Computed values

Q: What does r2SCAN meta-GGA give for AuSn2 (space group R-3m)?
A: The reflection dip wavelength λ_dip is 420 nm and the reflectance at the local minimum of the reflection spectrum is 58 %.

Q: What does r2SCAN+rVV10 give for BaSeF (space group C2/m)?
A: The average QTAIM charge of Ba is 1.59 e, the average QTAIM charge of Se is -0.73 e and the average QTAIM charge of F is -0.86 e.

Task: estimate the r2SCAN meta-GGA result for Tm2Ni2Al (space group Immm, #71).
Answer: ρλ along the worst axis 27.3 ×10⁻¹⁶ Ω m²

Task: estimate the r2SCAN meta-GGA result for ThP7 (space group P2_12_12_1, #19).
Answer: compression modulus 86 GPa

Task: estimate the r2SCAN+rVV10 result for Ba6As2IBr3 (space group C2/m).
Answer: mean Ba Bader volume 30.7 Å3, mean As Bader volume 46.8 Å3, mean I Bader volume 49.1 Å3 and mean Br Bader volume 41.7 Å3

Task: estimate the r2SCAN+rVV10 shifted to the HSE06 gap result for SiTe2 (space group P21/c).
Answer: refractive index n at 21° from [100] (λ = 589 nm) 3.03, index of refraction for b-polarized light (589 nm) 3.39 and index of refraction at 589 nm for light polarized 29° from the c-axis 3.54

Task: estimate the r2SCAN meta-GGA result for Mg2Au3Sn (space group P4/mmm, #123).
Answer: energy width ΔE of the hyperbolic window 0.00 eV and interband ε2 averaged over 800–2500 nm 66

Task: estimate the r2SCAN meta-GGA result for YNbGe (space group P4/nmm, #129).
Answer: volume dependence of the magnetic moment, ∂ln m/∂ln V 0.04 and bulk modulus 106 GPa

Q: What does r2SCAN meta-GGA give for Y3In2Al4 (space group C2/m, #12)?
A: The 3p orbital population per Al atom (occupied states) is 2.2 and the mean energy of the filled aluminum 3p states measured from the Fermi level is -2.95 eV.

Q: What does r2SCAN+U give for Ba2PuO2(AsO4)2 (space group C2/m, #12)?
A: The depth of the other spin channel's band edge below the valence band maximum is 0.07 eV and the opposite-spin conduction band edge above the CBM is 0.32 eV.

Task: estimate the r2SCAN meta-GGA result for Sr3In9Ge2 (space group Immm, #71).
Answer: imaginary part of the interband dielectric function at 0.5 eV 119, imaginary part of the interband dielectric function at 0.75 eV 68, imaginary part of the interband dielectric function at 1 eV 42, imaginary part of the interband dielectric function at 1.25 eV 37, imaginary part of the interband dielectric function at 1.5 eV 28 and imaginary part of the interband dielectric function at 2 eV 23

Task: estimate the r2SCAN meta-GGA result for Mg2Ga5 (space group I4/mmm, #139).
Answer: real part of the dielectric constant at a wavelength of 633 nm 6.9 and imaginary part of the dielectric constant at a wavelength of 633 nm 48

Q: What does r2SCAN shifted to the HSE06 gap give for AgCd2IO6 (space group R3, #146)?
A: The calculated excess of the optical onset over the energy gap is 0.30 eV, the threshold energy for direct absorption of 10 per micrometer is 3.55 eV, the absorption coefficient at 589 nm from direct transitions is 1.6 per μm and the η_max of an ideal 0.5 μm thick solar cell (direct transitions only) is 21.8 %.

Q: What does r2SCAN meta-GGA give for the 119Sn Mössbauer spectrum of MgNiSn3 (space group C2/m)?
A: The average Mössbauer isomer shift (IS) referenced to CaSnO3 or SnO2 is 2.40 mm/s.

Task: estimate the r2SCAN+U result for BaYCoMnO5 (space group P4mm).
Answer: volume 12.8 Å³/atom

Q: What does r2SCAN meta-GGA give for Sc2Pt3Al5 (space group Cmc21)?
A: The mean Sc Bader volume is 11.2 Å3, the mean Pt Bader volume is 34.6 Å3 and the mean Al Bader volume is 8.5 Å3.

Task: estimate the HSE06 hybrid DFT result for alluaudite-type NaCdIn2(PO4)3.
Answer: calculated band gap Eg 5.11 eV

Task: estimate the r2SCAN meta-GGA result for Li3CmSb2 (space group P-3m1, #164).
Answer: calculated band-gap energy (incl. SOC) 0.00 eV

Task: estimate the r2SCAN meta-GGA result for NbNiPt5 (space group P4/mmm, #123).
Answer: minimum nickel–platinum bond distance d_min 2.50 angstrom, minimum niobium–platinum bond distance d_min 2.77 angstrom and Pt–Pt nearest-neighbor distance 2.77 angstrom

Task: estimate the r2SCAN meta-GGA result for Ti4AuC2 (space group Cmcm, #63).
Answer: ρλ along the worst axis 39.6 ×10⁻¹⁶ Ω m²

Task: estimate the r2SCAN meta-GGA result for Y2V4Si3C3 (space group C2/c).
Answer: density of states at the Fermi level 0.59 per eV per atom

Task: estimate the r2SCAN meta-GGA result for Na2U2HfS6 (space group C2/m, #12).
Answer: EFG tensor eigenvalue Vzz for Na -0.32 ×10²¹ V/m², EFG asymmetry parameter η at the Na site 0.07, Na NQCC (absolute value) 0.796 MHz, frequency of the uppermost Na NQR line 0.398 MHz, EFG tensor eigenvalue Vzz for Hf -6.38 ×10²¹ V/m² and EFG asymmetry parameter η at the Hf site 0.21

Q: What does r2SCAN meta-GGA give for Ca3LaMg4 (space group P4/mmm)?
A: The reflectivity (450 nm) is 57 %, the reflectivity (550 nm) is 57 %, the reflectivity (633 nm) is 62 % and the reflectivity (650 nm) is 62 %.

Task: estimate the r2SCAN meta-GGA result for BaCu4SeS2 (space group P4/mmm, #123).
Answer: energy separation between the two highest valence bands 0.00 eV